DFT results

[r2SCAN+rVV10] TiN(111), with a full layer of O in the places of the next N, and H on one O in three, reaction O-H* + Ru(EtCp)2 → O-Ru(EtCp)* + EtCpH (Ru(EtCp)2 = bis(ethylcyclopentadienyl)ruthenium) at a full inhibitor layer of trimethoxy(propyl)silane (bound by Si(nPr)(OMe)3 + H* → SiC5H13O2* + CH4O; 1.8 per nm²), 1.62 nm² cell (remark: an unconfirmed saddle): H–C distance between the reacting atoms in the transition state = 1.13 Å, Ru–O distance between the reacting atoms in the transition state = 3.84 Å, O–H distance between the reacting atoms in the transition state = 2.88 Å, transition-state Ru···C separation, minimum of 5 reacting pairs = 2.11 Å, maximum reacting Ru-C separation at the transition state among 5 = 3.01 Å
[transition-state theory on optB88-vdW//r2SCAN+rVV10] amorphous WO3 with 4.1 × 10¹⁴ OH/cm² (model of W native oxide), reaction O-H* + HfCl4 → O-HfCl3* + HCl at a full inhibitor layer of (dimethylamino)trimethylsilane (bound by SiMe3(NMe2) + H* → SiC3H9* + C2H7N; 2.7 per nm²), less one molecule per cell,, 1.46 nm² periodic slab, gas held at 10 Pa (remark: not checked against measurements; from a constrained structure, not a true saddle; one patch of a glass that a learned potential made; with estimated vibrations): Arrhenius activation energy at 250 °C, relative to the adsorbed state = 1.63 eV, log10 of the rate constant from the adsorbed state in s⁻¹ at 250 °C = -2.8, decadic logarithm of the reaction probability per incident molecule at 250 °C = -9.4
[PBE0-D3(BJ)] gaseous HfCp2(OiPr)2: r_min(Hf–C), centre to ligand = 2.523 Å, longest Hf–C distance from central atom to ligand = 2.547 Å, r(Hf-O) between the central atom and the ligand = 1.950 Å, IAO partial charge of the central Hf atom = 1.42 e, Bader partial charge on the Hf centre = 2.43 e
[r2SCAN on HSE06 geometries] rutile O2Sn [P4_2/mnm], oxygen self-interstitial (O_{i}), charge +1, spin 1/2, about C1 symmetry, nucleus: O with 3 Sn at 2.05 to 2.10 Å, 2.67 Å from the atom with the most spin: electric quadrupole interaction constant eQV_zz/h of O-17 = 6.51 MHz, atomic spin population (Voronoi partitioning) = 0.014 electrons